Calculations on gaseous Ti(OtBu)3 (name: tris(tert-butoxo)titanium) with binary-encounter-Bethe (BEB) theory on G0W0 levels//ωB97X-D3(BJ) (remark: not checked against measurements) yield an electron-impact ionization rate constant (Maxwellian EEDF, Te = 2 eV) of 1e-15 m³/s, an electron-impact ionization rate constant (Maxwellian EEDF, Te = 3 eV) of 8.3e-15 m³/s, an electron-impact ionization rate constant (Maxwellian EEDF, Te = 5 eV) of 5.5e-14 m³/s and an electron-impact ionization rate constant (Maxwellian EEDF, Te = 10 eV) of 3e-13 m³/s.

With binary-encounter-Bethe (BEB) theory on G0W0 levels//ωB97X-D3(BJ), we obtain for gaseous Si(iPr)F3 (name: trifluoro(isopropyl)silane) (remark: not checked against measurements) an electron-impact ionization rate constant (Maxwellian EEDF, Te = 2 eV) of 9.5e-17 m³/s, an electron-impact ionization rate constant (Maxwellian EEDF, Te = 3 eV) of 1.2e-15 m³/s, an electron-impact ionization rate constant (Maxwellian EEDF, Te = 5 eV) of 1.1e-14 m³/s and an electron-impact ionization rate constant (Maxwellian EEDF, Te = 10 eV) of 7.3e-14 m³/s.

With binary-encounter-Bethe (BEB) theory on G0W0 levels//ωB97X-D3(BJ), we obtain for gaseous PH2(SMe) (name: (methanethiolato)phosphine) (remark: not checked against measurements) an electron-impact ionization rate constant (Maxwellian EEDF, Te = 2 eV) of 4.5e-16 m³/s, an electron-impact ionization rate constant (Maxwellian EEDF, Te = 3 eV) of 3.3e-15 m³/s, an electron-impact ionization rate constant (Maxwellian EEDF, Te = 5 eV) of 2e-14 m³/s and an electron-impact ionization rate constant (Maxwellian EEDF, Te = 10 eV) of 9.3e-14 m³/s.

Calculations on gaseous InMe2(NSi2H6) (name: (disilylamido)dimethylindium) with binary-encounter-Bethe (BEB) theory on G0W0 levels//ωB97X-D3(BJ) (remark: not checked against measurements) yield an electron-impact ionization rate constant (Maxwellian EEDF, Te = 2 eV) of 5.8e-16 m³/s, an electron-impact ionization rate constant (Maxwellian EEDF, Te = 3 eV) of 4.8e-15 m³/s, an electron-impact ionization rate constant (Maxwellian EEDF, Te = 5 eV) of 3.2e-14 m³/s and an electron-impact ionization rate constant (Maxwellian EEDF, Te = 10 eV) of 1.6e-13 m³/s.

Calculations on gaseous NbO(OMe)3 (name: trimethoxooxoniobium) with binary-encounter-Bethe (BEB) theory on G0W0 levels//ωB97X-D3(BJ) (remark: not checked against measurements) yield an electron-impact ionization rate constant (Maxwellian EEDF, Te = 2 eV) of 3.5e-16 m³/s, an electron-impact ionization rate constant (Maxwellian EEDF, Te = 3 eV) of 3.2e-15 m³/s, an electron-impact ionization rate constant (Maxwellian EEDF, Te = 5 eV) of 2.3e-14 m³/s and an electron-impact ionization rate constant (Maxwellian EEDF, Te = 10 eV) of 1.3e-13 m³/s.

With binary-encounter-Bethe (BEB) theory on Hartree-Fock orbitals with an ωB97M-V threshold, we obtain for gaseous InCl2(hmds) (name: (bis(trimethylsilyl)amido)dichloroindium) (remark: not checked against measurements) an electron-impact ionization rate constant (Maxwellian EEDF, Te = 2 eV) of 5.6e-16 m³/s, an electron-impact ionization rate constant (Maxwellian EEDF, Te = 3 eV) of 5.2e-15 m³/s, an electron-impact ionization rate constant (Maxwellian EEDF, Te = 5 eV) of 3.8e-14 m³/s and an electron-impact ionization rate constant (Maxwellian EEDF, Te = 10 eV) of 2.2e-13 m³/s.

Calculations on gaseous H2NO (name: aminoxyl radical) with binary-encounter-Bethe (BEB) theory on G0W0 levels//ωB97X-D3(BJ) (remark: not checked against measurements) yield an electron-impact ionization rate constant (Maxwellian EEDF, Te = 2 eV) of 8.9e-17 m³/s, an electron-impact ionization rate constant (Maxwellian EEDF, Te = 3 eV) of 7.2e-16 m³/s, an electron-impact ionization rate constant (Maxwellian EEDF, Te = 5 eV) of 4.8e-15 m³/s and an electron-impact ionization rate constant (Maxwellian EEDF, Te = 10 eV) of 2.6e-14 m³/s.

Calculations on gaseous NiHCl (name: chlorohydridonickel) with binary-encounter-Bethe (BEB) theory on Hartree-Fock orbitals with an ωB97M-V threshold (remark: not checked against measurements) yield an electron-impact ionization rate constant (Maxwellian EEDF, Te = 2 eV) of 1.5e-16 m³/s.

Calculations on gaseous LaCl3(NH3) (name: amminetrichlorolanthanum) with binary-encounter-Bethe (BEB) theory on G0W0 levels//ωB97X-D3(BJ) (remark: not checked against measurements) yield an electron-impact ionization rate constant (Maxwellian EEDF, Te = 2 eV) of 5.4e-16 m³/s, an electron-impact ionization rate constant (Maxwellian EEDF, Te = 3 eV) of 4.7e-15 m³/s, an electron-impact ionization rate constant (Maxwellian EEDF, Te = 5 eV) of 3e-14 m³/s and an electron-impact ionization rate constant (Maxwellian EEDF, Te = 10 eV) of 1.5e-13 m³/s.

Calculations on gaseous Pt(CO)2 (name: dicarbonylplatinum) with binary-encounter-Bethe (BEB) theory on G0W0 levels//ωB97X-D3(BJ) (remark: not checked against measurements) yield an electron-impact ionization rate constant (Maxwellian EEDF, Te = 2 eV) of 6.6e-16 m³/s, an electron-impact ionization rate constant (Maxwellian EEDF, Te = 3 eV) of 4.2e-15 m³/s, an electron-impact ionization rate constant (Maxwellian EEDF, Te = 5 eV) of 2.2e-14 m³/s and an electron-impact ionization rate constant (Maxwellian EEDF, Te = 10 eV) of 9.9e-14 m³/s.

Calculations on gaseous SnH3Cl (name: chlorotrihydridotin) with binary-encounter-Bethe (BEB) theory on G0W0 levels//ωB97X-D3(BJ) (remark: not checked against measurements) yield an electron-impact ionization rate constant (Maxwellian EEDF, Te = 2 eV) of 1.9e-16 m³/s, an electron-impact ionization rate constant (Maxwellian EEDF, Te = 3 eV) of 1.8e-15 m³/s, an electron-impact ionization rate constant (Maxwellian EEDF, Te = 5 eV) of 1.3e-14 m³/s and an electron-impact ionization rate constant (Maxwellian EEDF, Te = 10 eV) of 6.8e-14 m³/s.

Calculations on gaseous TiF2(NH2) (name: amidodifluorotitanium) with binary-encounter-Bethe (BEB) theory on G0W0 levels//ωB97X-D3(BJ) (remark: not checked against measurements) yield an electron-impact ionization rate constant (Maxwellian EEDF, Te = 2 eV) of 1.7e-16 m³/s, an electron-impact ionization rate constant (Maxwellian EEDF, Te = 3 eV) of 1.3e-15 m³/s, an electron-impact ionization rate constant (Maxwellian EEDF, Te = 5 eV) of 9e-15 m³/s and an electron-impact ionization rate constant (Maxwellian EEDF, Te = 10 eV) of 5e-14 m³/s.

Calculations on gaseous SeMePh (name: methyl(phenyl)selenium) with binary-encounter-Bethe (BEB) theory on Hartree-Fock orbitals with an ωB97M-V threshold (remark: not checked against measurements) yield an electron-impact ionization rate constant (Maxwellian EEDF, Te = 2 eV) of 1e-15 m³/s, an electron-impact ionization rate constant (Maxwellian EEDF, Te = 3 eV) of 6.2e-15 m³/s, an electron-impact ionization rate constant (Maxwellian EEDF, Te = 5 eV) of 3.3e-14 m³/s and an electron-impact ionization rate constant (Maxwellian EEDF, Te = 10 eV) of 1.5e-13 m³/s.

With binary-encounter-Bethe (BEB) theory on G0W0 levels//ωB97X-D3(BJ), we obtain for gaseous RhMe(CO)3 (name: tricarbonyl(methyl)rhodium) (remark: not checked against measurements) an electron-impact ionization rate constant (Maxwellian EEDF, Te = 2 eV) of 6.7e-16 m³/s, an electron-impact ionization rate constant (Maxwellian EEDF, Te = 3 eV) of 4.5e-15 m³/s, an electron-impact ionization rate constant (Maxwellian EEDF, Te = 5 eV) of 2.6e-14 m³/s and an electron-impact ionization rate constant (Maxwellian EEDF, Te = 10 eV) of 1.3e-13 m³/s.

With binary-encounter-Bethe (BEB) theory on G0W0 levels//ωB97X-D3(BJ), we obtain for gaseous Si(nBu)Cl2 (name: butyldichlorosilicon) (remark: not checked against measurements) an electron-impact ionization rate constant (Maxwellian EEDF, Te = 2 eV) of 4.9e-16 m³/s, an electron-impact ionization rate constant (Maxwellian EEDF, Te = 3 eV) of 4.1e-15 m³/s, an electron-impact ionization rate constant (Maxwellian EEDF, Te = 5 eV) of 2.8e-14 m³/s and an electron-impact ionization rate constant (Maxwellian EEDF, Te = 10 eV) of 1.5e-13 m³/s.

With binary-encounter-Bethe (BEB) theory on G0W0 levels//ωB97X-D3(BJ), we obtain for gaseous NiOBr (name: bromooxonickel) (remark: not checked against measurements) an electron-impact ionization rate constant (Maxwellian EEDF, Te = 2 eV) of 2.2e-16 m³/s, an electron-impact ionization rate constant (Maxwellian EEDF, Te = 3 eV) of 1.9e-15 m³/s, an electron-impact ionization rate constant (Maxwellian EEDF, Te = 5 eV) of 1.2e-14 m³/s and an electron-impact ionization rate constant (Maxwellian EEDF, Te = 10 eV) of 6.2e-14 m³/s.

With binary-encounter-Bethe (BEB) theory on G0W0 levels//ωB97X-D3(BJ), we obtain for gaseous ZnMe2(SMe2) (name: (dimethyl sulfide)dimethylzinc) (remark: not checked against measurements) an electron-impact ionization rate constant (Maxwellian EEDF, Te = 2 eV) of 6.3e-16 m³/s, an electron-impact ionization rate constant (Maxwellian EEDF, Te = 3 eV) of 4.6e-15 m³/s, an electron-impact ionization rate constant (Maxwellian EEDF, Te = 5 eV) of 2.8e-14 m³/s and an electron-impact ionization rate constant (Maxwellian EEDF, Te = 10 eV) of 1.4e-13 m³/s.

Calculations on gaseous Rh(MeCp)(CO)2 (name: dicarbonyl(methylcyclopentadienyl)rhodium) with binary-encounter-Bethe (BEB) theory on G0W0 levels//ωB97X-D3(BJ) (remark: not checked against measurements) yield an electron-impact ionization rate constant (Maxwellian EEDF, Te = 2 eV) of 1.2e-15 m³/s, an electron-impact ionization rate constant (Maxwellian EEDF, Te = 3 eV) of 7.3e-15 m³/s, an electron-impact ionization rate constant (Maxwellian EEDF, Te = 5 eV) of 4e-14 m³/s and an electron-impact ionization rate constant (Maxwellian EEDF, Te = 10 eV) of 1.9e-13 m³/s.

With binary-encounter-Bethe (BEB) theory on Hartree-Fock orbitals with an ωB97M-V threshold, we obtain for gaseous AgF2 (name: silver difluoride) (remark: not checked against measurements) an electron-impact ionization rate constant (Maxwellian EEDF, Te = 2 eV) of 2.3e-17 m³/s, an electron-impact ionization rate constant (Maxwellian EEDF, Te = 3 eV) of 3.3e-16 m³/s, an electron-impact ionization rate constant (Maxwellian EEDF, Te = 5 eV) of 3.5e-15 m³/s and an electron-impact ionization rate constant (Maxwellian EEDF, Te = 10 eV) of 2.6e-14 m³/s.

Calculations on gaseous ZnMe2(NH3) (name: amminedimethylzinc) with binary-encounter-Bethe (BEB) theory on G0W0 levels//ωB97X-D3(BJ) (remark: not checked against measurements) yield an electron-impact ionization rate constant (Maxwellian EEDF, Te = 2 eV) of 4.4e-16 m³/s, an electron-impact ionization rate constant (Maxwellian EEDF, Te = 3 eV) of 3.1e-15 m³/s, an electron-impact ionization rate constant (Maxwellian EEDF, Te = 5 eV) of 1.9e-14 m³/s and an electron-impact ionization rate constant (Maxwellian EEDF, Te = 10 eV) of 9.4e-14 m³/s.

Calculations on gaseous Hf(SiH3)4 (name: tetrakis(silyl)hafnium) with binary-encounter-Bethe (BEB) theory on G0W0 levels//ωB97X-D3(BJ) (remark: not checked against measurements) yield an electron-impact ionization rate constant (Maxwellian EEDF, Te = 2 eV) of 1.1e-15 m³/s, an electron-impact ionization rate constant (Maxwellian EEDF, Te = 3 eV) of 8e-15 m³/s, an electron-impact ionization rate constant (Maxwellian EEDF, Te = 5 eV) of 4.7e-14 m³/s and an electron-impact ionization rate constant (Maxwellian EEDF, Te = 10 eV) of 2.1e-13 m³/s.

With binary-encounter-Bethe (BEB) theory on G0W0 levels//ωB97X-D3(BJ), we obtain for gaseous SbH2Et (name: ethyldihydridoantimony) (remark: not checked against measurements) an electron-impact ionization rate constant (Maxwellian EEDF, Te = 2 eV) of 4.6e-16 m³/s, an electron-impact ionization rate constant (Maxwellian EEDF, Te = 3 eV) of 3.4e-15 m³/s, an electron-impact ionization rate constant (Maxwellian EEDF, Te = 5 eV) of 2e-14 m³/s and an electron-impact ionization rate constant (Maxwellian EEDF, Te = 10 eV) of 9.5e-14 m³/s.

Calculations on gaseous TiCl3(dmp) (name: trichloro(3-dimethylaminopropyl)titanium) with binary-encounter-Bethe (BEB) theory on G0W0 levels//ωB97X-D3(BJ) (remark: not checked against measurements) yield an electron-impact ionization rate constant (Maxwellian EEDF, Te = 2 eV) of 6.7e-16 m³/s, an electron-impact ionization rate constant (Maxwellian EEDF, Te = 3 eV) of 6e-15 m³/s, an electron-impact ionization rate constant (Maxwellian EEDF, Te = 5 eV) of 4.1e-14 m³/s and an electron-impact ionization rate constant (Maxwellian EEDF, Te = 10 eV) of 2.2e-13 m³/s.

Calculations on gaseous SiF3(dmp) (name: (3-dimethylaminopropyl)trifluorosilane) with binary-encounter-Bethe (BEB) theory on G0W0 levels//ωB97X-D3(BJ) (remark: not checked against measurements) yield an electron-impact ionization rate constant (Maxwellian EEDF, Te = 2 eV) of 2.1e-16 m³/s, an electron-impact ionization rate constant (Maxwellian EEDF, Te = 3 eV) of 2.3e-15 m³/s, an electron-impact ionization rate constant (Maxwellian EEDF, Te = 5 eV) of 1.9e-14 m³/s and an electron-impact ionization rate constant (Maxwellian EEDF, Te = 10 eV) of 1.2e-13 m³/s.

With binary-encounter-Bethe (BEB) theory on G0W0 levels//ωB97X-D3(BJ), we obtain for gaseous Hf(NMe2)(OMe) (name: (dimethylamido)(methoxo)hafnium) (remark: not checked against measurements) an electron-impact ionization rate constant (Maxwellian EEDF, Te = 2 eV) of 2.8e-15 m³/s, an electron-impact ionization rate constant (Maxwellian EEDF, Te = 3 eV) of 1.2e-14 m³/s, an electron-impact ionization rate constant (Maxwellian EEDF, Te = 5 eV) of 4.6e-14 m³/s and an electron-impact ionization rate constant (Maxwellian EEDF, Te = 10 eV) of 1.7e-13 m³/s.

With binary-encounter-Bethe (BEB) theory on G0W0 levels//ωB97X-D3(BJ), we obtain for gaseous MoFCl3 (name: trichlorofluoromolybdenum) (remark: not checked against measurements) an electron-impact ionization rate constant (Maxwellian EEDF, Te = 2 eV) of 2.9e-16 m³/s, an electron-impact ionization rate constant (Maxwellian EEDF, Te = 3 eV) of 2.7e-15 m³/s, an electron-impact ionization rate constant (Maxwellian EEDF, Te = 5 eV) of 1.9e-14 m³/s and an electron-impact ionization rate constant (Maxwellian EEDF, Te = 10 eV) of 1.1e-13 m³/s.

Calculations on gaseous WO2(NEt2)2 (name: bis(diethylamido)dioxotungsten) with binary-encounter-Bethe (BEB) theory on Hartree-Fock orbitals with an ωB97M-V threshold (remark: not checked against measurements) yield an electron-impact ionization rate constant (Maxwellian EEDF, Te = 2 eV) of 5.3e-16 m³/s, an electron-impact ionization rate constant (Maxwellian EEDF, Te = 3 eV) of 4.3e-15 m³/s, an electron-impact ionization rate constant (Maxwellian EEDF, Te = 5 eV) of 3.1e-14 m³/s and an electron-impact ionization rate constant (Maxwellian EEDF, Te = 10 eV) of 1.8e-13 m³/s.

Calculations on gaseous Cu(nacnac)(N2) (name: (N,N'-dimethyl-2,4-pentanediiminato)(dinitrogen)copper) with binary-encounter-Bethe (BEB) theory on G0W0 levels//ωB97X-D3(BJ) (remark: not checked against measurements) yield an electron-impact ionization rate constant (Maxwellian EEDF, Te = 2 eV) of 1.6e-15 m³/s, an electron-impact ionization rate constant (Maxwellian EEDF, Te = 3 eV) of 8.8e-15 m³/s, an electron-impact ionization rate constant (Maxwellian EEDF, Te = 5 eV) of 4.5e-14 m³/s and an electron-impact ionization rate constant (Maxwellian EEDF, Te = 10 eV) of 2.1e-13 m³/s.

Calculations on gaseous SiMe2(SiMe3) (name: dimethyl(trimethylsilyl)silicon) with binary-encounter-Bethe (BEB) theory on G0W0 levels//ωB97X-D3(BJ) (remark: not checked against measurements) yield an electron-impact ionization rate constant (Maxwellian EEDF, Te = 2 eV) of 1.1e-15 m³/s, an electron-impact ionization rate constant (Maxwellian EEDF, Te = 3 eV) of 6.9e-15 m³/s, an electron-impact ionization rate constant (Maxwellian EEDF, Te = 5 eV) of 3.9e-14 m³/s and an electron-impact ionization rate constant (Maxwellian EEDF, Te = 10 eV) of 1.9e-13 m³/s.

Calculations on gaseous Hf(OMe)4(SMe2) (name: (dimethyl sulfide)tetramethoxohafnium) with binary-encounter-Bethe (BEB) theory on Hartree-Fock orbitals with an ωB97M-V threshold (remark: not checked against measurements) yield an electron-impact ionization rate constant (Maxwellian EEDF, Te = 2 eV) of 5.7e-16 m³/s, an electron-impact ionization rate constant (Maxwellian EEDF, Te = 3 eV) of 4.8e-15 m³/s, an electron-impact ionization rate constant (Maxwellian EEDF, Te = 5 eV) of 3.4e-14 m³/s and an electron-impact ionization rate constant (Maxwellian EEDF, Te = 10 eV) of 1.9e-13 m³/s.

Calculations on gaseous Hf(NEt2) (name: (diethylamido)hafnium) with binary-encounter-Bethe (BEB) theory on G0W0 levels//ωB97X-D3(BJ) (remark: not checked against measurements) yield an electron-impact ionization rate constant (Maxwellian EEDF, Te = 2 eV) of 3.8e-15 m³/s, an electron-impact ionization rate constant (Maxwellian EEDF, Te = 3 eV) of 1.5e-14 m³/s, an electron-impact ionization rate constant (Maxwellian EEDF, Te = 5 eV) of 5.8e-14 m³/s and an electron-impact ionization rate constant (Maxwellian EEDF, Te = 10 eV) of 2e-13 m³/s.

With binary-encounter-Bethe (BEB) theory on G0W0 levels//ωB97X-D3(BJ), we obtain for gaseous MoF3Cl2 (name: dichlorotrifluoromolybdenum) (remark: not checked against measurements) an electron-impact ionization rate constant (Maxwellian EEDF, Te = 2 eV) of 1.5e-16 m³/s, an electron-impact ionization rate constant (Maxwellian EEDF, Te = 3 eV) of 1.6e-15 m³/s, an electron-impact ionization rate constant (Maxwellian EEDF, Te = 5 eV) of 1.3e-14 m³/s and an electron-impact ionization rate constant (Maxwellian EEDF, Te = 10 eV) of 8e-14 m³/s.